DFT results

Q: What does ωB97X-D3(BJ) give for gaseous PtCl2(CO)2⁺ (doublet, cation of: dicarbonyldichloroplatinum)?
A: The Pt–Cl interatomic distance (central atom to ligand) is 2.214 Å, the Pt–C interatomic distance (central atom to ligand) is 1.987 Å, the angle subtended at Pt by two C atoms is 180 °, the ∠C–Pt–Cl is 90 ° and the angle subtended at Pt by two Cl atoms is 180 °.

Q: What does HSE give for Cl_O in a-InGaZnO4 (cooling rate 3 K/ps) (on the oxygen site formerly bound to zinc at 2.02 and 2.10 Å and to indium at 2.07 and 2.12 Å) (remark: a learned potential made the glass; not checked against measurements; one site in one model; includes a lasting rearrangement of the glass)?
A: The ΔE for filling V_O with ½Cl2 (q = 0 → +1, EF = E_CBM, negative if favorable) is -1.36 eV and the ΔE for filling V_O with ½Cl2 (q = +2 → +1, EF = E_CBM, negative if favorable) is -1.78 eV.

Task: estimate the GGA-PBEsol result for polar orthorhombic (Pca21) ZrO2 with Al on 6.25% of the cation sites, Si on 3.12% of the cation sites and compensating vacancies on 1.56% of the O sites (stress-free, one quasi-random Zr29Al2SiO63 cell) (remark: not checked against measurements; the polar phase is strongly distorted).
Answer: a-axis lattice constant 5.243 Å, lattice constant b 5.007 Å and c-axis lattice constant 5.048 Å

Task: estimate the r2SCAN ΔSCF on r2SCAN+rVV10 geometries result for a C atom (bonded to H, 2 C and Hf, and to Ru of the surface) of intact adsorbed HfCp2Cl2 on adsorbate-free Ru (0001) facet (adsorbed at an areal density of 0.99/nm²) (remark: its lab check passed, but had no case like this; at best metastable, as a reacted form is lower).
Answer: C 1s core-level binding energy relative to EF (calibrated against one experimental peak) 284.61 eV

Task: estimate the rev-vdW-DF2 result for the CH3C-covered Mo/N-terminated β-Mo2N(001) surface (surface cell area 1.08 nm²).
Answer: φ (coverage 0.9 nm⁻²) 3.87 eV, average Bader charge per adsorbate at a coverage of 0.9 nm⁻² -0.94 e, φ (coverage 1.9 nm⁻²) 3.66 eV, average Bader charge per adsorbate at a coverage of 1.9 nm⁻² -0.95 e, φ (coverage 2.8 nm⁻²) 3.47 eV and average Bader charge per adsorbate at a coverage of 2.8 nm⁻² -0.95 e

Q: What does r²SCAN give for the 96 O atoms in a-InGaZnO (In:Ga:Zn = 1:3:2) (quenched structure 7, no defects) (remark: not checked against measurements; a learned potential made the glass)?
A: The mean initial-state ΔEB(O 1s) of the 12 atoms bonded to 1 In, 1 Ga and 1 Zn (vs. mean of all O) is -0.33 eV and the mean initial-state ΔEB(O 1s) of the 8 atoms bonded to 1 In, 1 Ga and 2 Zn (vs. mean of all O) is 0.26 eV.

Task: estimate the transition-state theory on r2SCAN+rVV10 result for the reaction Hf(NMe2)4 → C8H23HfN4* + H* (by C-H scission; Hf(NMe2)4 = tetrakis(dimethylamido)hafnium) at a full inhibitor layer of trimethylamine (bound by NMe3 → C3H8N* + ½ H2; 3.4 per nm²), less one molecule per cell, on bare (110) face of tungsten (10 Pa gas pressure, 1.48 nm² cell) (remark: not checked against measurements; with estimated vibrations).
Answer: Arrhenius activation energy of the reaction from the adsorbed state at 250 °C 0.66 eV, log10 of the prefactor of the reaction from the adsorbed state in s⁻¹ at 250 °C 8.5, log10(k/s⁻¹) from the adsorbed state at 250 °C 2.2, lg(k_rev/s⁻¹), T = 250 °C -1.3 and log10 of the reaction probability per surface collision at 250 °C -9.4

Q: What does transition-state theory on ωB97M-V//r2SCAN+rVV10 give for the reaction [C5H7O2]* + MoO2Cl2 → Cl* + [C5H7O2]MoO2Cl* at a full inhibitor layer of acetylacetone (enol) (bound by Hacac + OH* → C5H7O2* + H2O; 3.0 per nm²) on hydroxylated monoclinic ZrO2(-111), with 4.5 bridging OH per nm² (1.33 nm² cell, gas at 10 Pa) (remark: not checked against measurements; an unconfirmed saddle; with estimated vibrations)?
A: The log10(k/s⁻¹) from the adsorbed state at 400 °C is 4.5.

Task: estimate the r2SCAN+rVV10 result for a loss peak (mostly the O-H stretch of OH bonded to two Hf) in the infrared difference spectrum (after less before, reacting groups only, field normal to the surface, 20 cm-1 line width) of the step O-H* + HfCl4 → O-HfCl3* + HCl on hydroxylated monoclinic HfO2(001), with 7.6 bridging OH per nm² (1.1 nm² cell) (remark: such values missed their lab check in r2SCAN+rVV10; the product may have lower forms).
Answer: harmonic wavenumber 3817 cm-1

Q: What does r2SCAN molecular dynamics give for one impact of a neutral 5 eV Cl atom on rearranged form of amorphous SiO2 with F (incident along the normal, aimed at a point 0.1 Å from the highest Si atom, on a line that passes 0.89 Å from F 0.8 Å above the top and 0.10 Å from Si 0.4 Å below the top, slab at 0 K, depths below the host's highest atom, negative above it) (remark: one trajectory, not a mean; a learned potential made the glass)?
A: The depth of the projectile at t = 1.3 fs is -3.98 Å, the depth of the projectile at t = 13.3 fs is -3.35 Å, the depth of the projectile at t = 25.4 fs is -2.72 Å, the depth of the projectile at t = 35.2 fs is -2.28 Å, the depth of the projectile at t = 42.4 fs is -2.05 Å and the depth of the projectile at t = 70.4 fs is -1.54 Å.

Q: What does LAK on r2SCAN geometries give for an O atom (bonded to 1 Ga and 2 Zn; 3.26 Å from the defect) at an O vacancy (charge +2; the missing O was bonded to 1 In, 1 Ga and 1 Zn; nearest metals Zn at 2.3 Å, Ga at 2.7 Å, In at 3.0 Å, In at 3.1 Å and Ga at 3.4 Å) in a-InGaZnO (In:Ga:Zn = 2:1:2) (remark: such values missed their lab check; a learned potential made the glass)?
A: The electric quadrupole coupling constant C_Q of the O-17 nucleus is 3.89 MHz.

Q: What does HSE06+rVV10 on r2SCAN+rVV10 geometries give for 1H-WS2 monolayer, free-standing, with one top-side S point vacancy and one Al atom (remark: not checked against measurements; assumes that the spin changes freely)?
A: The top-to-bottom penetration barrier (Eb) from the as-landed adsorbed state is 4.93 eV and the penetration barrier from below, relative to the landing site is 4.15 eV.

Task: estimate the r2SCAN+rVV10 result for polar orthorhombic (Pca21) Hf0.5Zr0.5O2 with Lu on 18.8% of the cation sites and compensating vacancies on 4.69% of the O sites (stress-free, one quasi-random Hf13Zr13Lu6O61 cell, single domain, axis 1 the long one and 3 along the polarization as counted from fluorite) (remark: the polar phase is strongly distorted).
Answer: clamped-ion piezoelectric constant e33 0.41 C/m2, relaxed-ion minus clamped-ion piezoelectric constant e33 -0.86 C/m2 and clamped-ion elastic stiffness constant c33 426 GPa

Q: What does HSE give for Gd,Si-codoped polar orthorhombic (Pca2_1) ZrO2 with Gd on 12.5% and Si on 6.25% of the cation sites and compensating vacancies on 3.12% of the O sites (zero external stress, one Zr26Gd4Si2O62 SQS supercell, one domain, index 1 for the long axis and 3 for the polar axis, pointing along P relative to fluorite) (remark: not checked against measurements; the polar phase is strongly distorted)?
A: The piezoelectric tensor component d31 is -2.4 pm/V, the piezoelectric tensor component d32 is -1.6 pm/V, the piezoelectric tensor component d15 is 0.2 pm/V and the piezoelectric tensor component d24 is 11.4 pm/V.

Q: What does PBEsol ΔSCF on r2SCAN+rVV10 geometries give for a C atom (in C3H9Si; bonded to 3 H and Si; one of 3 alike) of the adsorbed product of the step Si-H* + SiMe3(NMe2) → Si-SiMe3* + HNMe2 on Si0.5Ge0.5(100)-(2×1), with one H on each dimer atom (coverage 0.82 per nm²) (remark: not checked against measurements; one random arrangement of the alloy; the product may have lower forms)?
A: The C 1s core-level shift relative to C bonded to 3 H and one Si in gas-phase SiMe3(NMe2) is -1.01 eV.

Task: estimate the HISS result for nitrogen substituting for oxygen in amorphous gallium zinc oxide with Ga:Zn = 5:1 (O site, d(Ga–O) = 1.81, 1.87, 1.96 Å in the defect-free cell, EF = E_CBM, chemical potentials from ½N2 and ½O2) (remark: a learned potential made the glass; not checked against measurements, and a related check on crystals missed; a single hole may be bound too weakly; one site in one model).
Answer: E_form, charge state 0 4.83 eV

Q: What does ωB97X-D3(BJ) give for gaseous SnH3(SH)⁻ (doublet, anion of: trihydrido(sulfanyl)tin)?
A: The largest hydrogen–tin–sulfur bond angle is 158 °.

Q: What does scalar-relativistic MP2 give for a two-atom system of uncharged Ca and Tl in free space (lowest-lying state found, measured from the free-atom dissociation limit) (remark: not checked against measurements; lacks spin-orbit coupling, which matters here)?
A: The interatomic potential energy U(r) at r = 1.6 Å is 20.17 eV, the interatomic potential energy U(r) at r = 1.8 Å is 10.22 eV, the interatomic potential energy U(r) at r = 2 Å is 5.118 eV, the interatomic potential energy U(r) at r = 2.2 Å is 2.478 eV, the interatomic potential energy U(r) at r = 2.4 Å is 1.160 eV and the interatomic potential energy U(r) at r = 2.6 Å is 0.570 eV.

Q: What does ωB97M-V/C-PCM//B3LYP-D4 give for peracetic acid oxidation of the Ge-H bond of the germanium model cluster GeH2(GeH3)-H in water (+3 explicit H2O, 1 M etchant, 1-step oxidation) (remark: this method missed its lab check; B3LYP-D4 and ωB97M-V disagree, so the saddle may be misplaced; probably too high, as this functional overestimates saddles with a long O-O bond; ωB97M-V's barriers for Ge and SiGe are far above those from measured etch rates)?
A: The activation free energy at 25 °C (largest rise from the reactants or any earlier minimum) is 145.7 kJ mol⁻¹ and the base-10 logarithm of the per-bond Eyring rate in s⁻¹ at 25 °C and an etchant concentration of 1 mol L⁻¹ is -12.7.

Q: What does scalar-relativistic r2SCAN give for a two-atom system of uncharged O and Hg in free space (lowest electronic state identified)?
A: The energy of the next electron configuration found above the lowest at 1.8 Å separation is 0.33 eV and the energy of the next electron configuration found above the lowest at 2 Å separation is 0.42 eV.

Q: What does HSE06-D3(BJ) on r2SCAN+rVV10 geometries give for a parallel bilayer of H-MoTe2 sliding from AbA BcB to AbA CaC stacking (under a vertical pressure of 1 GPa, sites lettered from the bottom, anions in capitals) (remark: not checked against measurements)?
A: The change in the electrostatic potential offset (upper vacuum plateau minus lower) is 135.9 mV and the switchable 2D polarization (half the absolute change in out-of-plane dipole moment per unit area) is 0.602 pC/m.

Task: estimate the RPBE//rev-vdW-DF2 result for an adlayer of atomic C on Al-terminated γ-TiAl(110) (1.37 nm² cell) (remark: not checked against measurements; the surface itself rearranges; at best metastable in rev-vdW-DF2; lies above a mixture of thinner and denser layers in rev-vdW-DF2).
Answer: adsorbate formation energy averaged over the layer, 8.8 nm⁻², with chemical potentials set by CH4(g) and H2(g) 1.77 eV

Task: estimate the r²SCAN result for an O vacancy near the interface of amorphous SiO2 on amorphous InGaZnO4 (0.1 Å into the amorphous SiO2 from interface 2, total charge +2, reaction: H in the O vacancy + H on a nearby anion → the vacancy + H2) (remark: one path at one site in one model; a doubtful saddle; no saddle lies above both ends; only H's modes are counted; not checked against measurements).
Answer: zero-point vibrational energy (ZPVE) correction to the forward barrier height, with H -0.131 eV, zero-point energy correction to the forward activation energy, with deuterium -0.093 eV, ZPE(transition state) − ZPE(final state) for hydrogen 0.000 eV, ΔZPE of the reverse barrier with deuterium 0.000 eV, ΔE_ZPE (reaction, H) -0.131 eV and ΔE_ZPE (reaction, D) -0.093 eV

Q: What does RPBE//r2SCAN+rVV10 give for the reaction HCl(g) → Cl* + H* (dissociative adsorption) at the two atoms of one dimer (bare As and bare As) on clean β2(2×4)-reconstructed GaAs(001) (dimer in the top layer, surface cell of 2.55 nm²) (remark: not checked against measurements)?
A: The energy of adsorption before reaction, with negative values for bound states is 0.04 eV and the energy change on going from the separated reactants to the product is 0.89 eV.

Q: What does r²SCAN give for a silver-for-nickel substitution in NiAl in Pm-3m, no. 221 (remark: not checked against measurements)?
A: The formation energy above that of the most favorable Ag site, at the Ni-rich extreme where the formation energy of a native defect falls to zero is 1.14 eV, the formation energy above that of the most favorable Ag site, at the Al-rich extreme where the formation energy of a native defect falls to zero is 0.00 eV and the formation energy above that of the most favorable Ag site, for chemical potentials at the middle of their allowed range is 0.11 eV.

Q: What does optB88-vdW//rev-vdW-DF2 give for CH3CHC on the mixed aluminum/scandium-terminated Al3Sc (111) surface (remark: the same calculation in rev-vdW-DF2 missed its lab check)?
A: The energy of formation from CH4(g) and H2(g) is 2.57 eV.

Q: What does RPBE + defect scattering theory give for substitutional iron in Nb in Im-3m, no. 229 (remark: it's magnetic in only some functionals)?
A: The residual resistivity per atomic percent in the dilute limit is 1.92 μΩ cm per at.%.

Q: What does RPBE//r2SCAN+rVV10 give for α-Al2O3(0001) (initially bare) after replacement of 7.3 O/nm² with 2 Cl per O (1.37 nm² surface cell) (remark: a rebuilt layer, which a real surface needn't reach)?
A: The change in the vacuum level from the unmodified surface, with potentials aligned deep in the slab is 3.69 eV.

Task: estimate the GGA-PBEsol result for a hydrogen-for-oxygen substitution in MgO (in the q = +1 charge state).
Answer: H self-force constant (same in all directions) 3.3 eV/Å²

Task: estimate the LAK on r2SCAN geometries result for a Zn atom (bonded to 4 O; 3.88 Å from the defect) at an O vacancy holding one H (charge -1; as H on metal; the missing O was bonded to 4 Zn; nearest metals Zn at 1.3 Å, Zn at 1.7 Å, Zn at 1.7 Å, Zn at 2.8 Å and In at 3.3 Å) in amorphous In-Zn mixed oxide with a molar In-to-Zn ratio of 1:3 (remark: such values missed their lab check; a learned potential made the glass; it may ionize in a larger cell; metals trap two of the electrons, and in HSE06 such forms are almost never as stable as charge +1; includes a lasting rearrangement of the glass).
Answer: nuclear quadrupole coupling constant C_Q of ⁶⁷Zn 19.5 MHz

Task: estimate the DD-PBE0 on HSE06 geometries result for C on Si's site next to Sb on Si's site in diamond cubic Si in Fd-3m (charge 0, spin 1/2, about C3v symmetry, nucleus: Si with 3 Si at 2.34 Å and 1 Sb at 2.57 Å, 4.32 Å from the atom with the most spin, mean of 3 alike).
Answer: net spin within the atom's Voronoi cell 0.048 electrons

Q: What does rev-vdW-DF2 + harmonic transition-state theory give for inward transport of atomic oxygen at the Al3Ti (110) facet terminated by aluminum (O overlayer of areal density 10.0 nm⁻² (7 atoms per cell), most weakly held atom penetrating from its optimal site on the surface to its optimal site no more than 2.15 Å beneath it, remainder left adsorbed) (remark: not checked against measurements; the layer reconstructs the surface, and other reconstructions may be lower; metastable, as a structure with one of the layer's atoms under the surface lies lower; rough, as the saddle is mainly a motion of other atoms)?
A: The common logarithm of the first-order rate constant (s⁻¹) at 200 °C is 5.5, the common logarithm of the first-order rate constant (s⁻¹) at 300 °C is 6.8 and the common logarithm of the first-order rate constant (s⁻¹) at 400 °C is 7.7.